Simulation summary

silicon, As interstitial, total magnetic moment 0 μB for q = +3 and 1 μB for q = +2
functional: r²SCAN + one-dimensional multiphonon theory with HSE06 coupling
remark: the same atoms are lower as another defect; it has rearranged away from the named sites; one charge is never the lowest (negative U); the carrier changes its orbital on the way; one vibration describes it poorly; from an extrapolated curve; such values missed their lab check badly, and real capture can be far faster
direct multiphonon hole capture cross-section at 300 K, charge state +2: 8.5e-19 cm²

SiHF3 adsorbed on Si-terminated C49-TiSi2(021) (axes a < c < b)
functional: detailed balance with unit sticking on optB88-vdW//rev-vdW-DF2
remark: the same calculation in rev-vdW-DF2 missed its lab check on binding energies
log10 of the rate constant for desorption in s⁻¹ at 200 °C: 12.7
log10 of the rate constant for desorption in s⁻¹ at 300 °C: 13.0
log10 of the rate constant for desorption in s⁻¹ at 400 °C: 13.2

hydroxylated monoclinic HfO2(-111) slab carrying 2.3 bridging and 2.3 terminal OH groups per square nanometer, band of the bend of OH bonded to two Hf (the higher in wavenumber of 2 such; 2 modes per cell) at the reacting site before the step O-H* + MoO2Cl2 → O-MoO2Cl* + HCl, lateral cell size 1.3 nm²
functional: rev-vdW-DF2
remark: such values missed their lab check in r2SCAN+rVV10
mean harmonic wavenumber weighted by IR intensity: 1075 cm-1

thermal ALD of CoSi2 on Si-terminated CoSi2(111) from CoCp(CO)2, then SiHCl3, then H2, doses: 10 Pa for 2 s then 100 Pa for 10 s then 100 Pa for 10 s, with 5 s purges
functional: a mean-field microkinetic model on RPBE//rev-vdW-DF2 (worse than guessing on published processes)
remark: this model missed its lab check; growth from the precursor alone may be false; the model has no sink for the precursor's carbon, so any that stays limits growth; saturation is unsure, as dense layers rebuild the surface; no growth of CoSi2; that may be false, as this functional puts deposition too far uphill
net areal density of Co atoms added per cycle at 100 °C: 0.00 atoms/nm²
net areal density of Si atoms added per cycle at 100 °C: 0.00 atoms/nm²
net areal density of Co atoms added per cycle at 200 °C: 0.00 atoms/nm²
net areal density of Si atoms added per cycle at 200 °C: 0.00 atoms/nm²
net areal density of Co atoms added per cycle at 300 °C: 0.00 atoms/nm²
net areal density of Si atoms added per cycle at 300 °C: 0.00 atoms/nm²

LaCuGe2 (#63), r²SCAN geometry, c < a < b setting
functional: r²SCAN + SOC
average Fermi velocity: 6.77 ×10⁵ m/s

the reaction CH3OH* → CH2OH* + H* on Rh(111) precovered with 3.0 CH2CHCH2 per nm², 1.01 nm² cell
functional: harmonic transition-state theory on rev-vdW-DF2
remark: this method missed its lab check on clean surfaces' barriers
lg(k_fwd/s⁻¹) at 200 °C: 5.4
lg(k_fwd/s⁻¹) at 300 °C: 6.4
lg(k_fwd/s⁻¹) at 400 °C: 7.2
log10 kb (s⁻¹ per site, unit coverages) at 300 °C: 7.1

SiH2I2 adsorbed on Si-terminated ZrSi2(021) (axes c < a < b)
functional: r²SCAN+rVV10//rev-vdW-DF2
remark: the same calculation in rev-vdW-DF2 missed its lab check on binding energies; some starts fell apart, so it may be short-lived
Gibbs free energy change on adsorption (harmonic) at 200 °C and 10 Pa: 0.63 eV
Gibbs free energy change on adsorption (harmonic) at 300 °C and 10 Pa: 0.89 eV
Gibbs free energy change on adsorption (harmonic) at 400 °C and 10 Pa: 1.14 eV

cristobalite-like germanium diselenide (#122), O interstitial
functional: r²SCAN+rVV10 with HSE06 band edges
remark: a lower state may be missing; such peaks were too low in GaN
emission maximum assuming radiative hole capture by a center of charge -2: 0.64 eV